Pd2HfMg (Fm-3m, #225); GGA-PBEsol; ΔEf: -0.71 eV atom⁻¹
Ca3Y (Cmmm); TPSS (remark: doubtful: it includes the strain energy of another functional's geometry); ΔEf: 0.10 eV atom⁻¹
1T-SnSe2 (P-3m1); rSCAN (remark: doubtful: it includes the strain energy of another functional's geometry); ΔEf: -0.41 eV atom⁻¹; vs expt.: formation enthalpy = -124.7 kJ/mol (298 K)
Ta5AgIn4 (P4/mmm); WC (remark: doubtful: it includes the strain energy of another functional's geometry); ΔEf: 0.20 eV atom⁻¹
Cu2HgSnSe4 (I-4); HSE; ΔEf: -0.39 eV atom⁻¹
Au3Ge (P63/mmc, #194); PET-OMat-S (machine-learned potential); ΔEf: 0.05 eV atom⁻¹
RhOsLa2Si4 (Amm2, #38); GGA-PBEsol; ΔEf: -0.87 eV atom⁻¹
SnPAs2 (R3m, #160); BEEF-vdW; ΔEf: 0.17 eV atom⁻¹
RuTe5 (Cmmm, #65); AM05 (remark: doubtful: it includes the strain energy of another functional's geometry); ΔEf: 0.05 eV atom⁻¹
LuCsTe2 (P63/mmc, #194); BEEF-vdW; ΔEf: -1.33 eV atom⁻¹
PtPd7Zr4Mg4 (Cm, #8); r²SCAN; ΔEf: -0.72 eV atom⁻¹
Nb8Rh (I4/mmm); MACE-MPA-0 (machine-learned potential); ΔEf: -0.14 eV atom⁻¹
PbSn3Se2Te2 (Fmm2, #42); r²SCAN; ΔEf: -0.37 eV atom⁻¹
NbAlCo2 (Amm2); PET-OMat-S (machine-learned potential); ΔEf: -0.23 eV atom⁻¹
TiMg2GeO6 (C2/m, #12); GGA-PBEsol; ΔEf: -2.53 eV atom⁻¹
Ni2CrCa5O8 (P4/mmm, #123); GGA-PBEsol; ΔEf: -2.13 eV atom⁻¹